DFT results

gaseous bis(acetylacetonato)palladium (Pd(acac)2), C atom (bonded to O and 2 C; one of 4 alike), free molecule; r2SCAN+rVV10; interatomic distance between bonded C and O atoms: 1.27 Å; lower end of the C–C bond-length range: 1.40 Å; maximum C–C bond length: 1.50 Å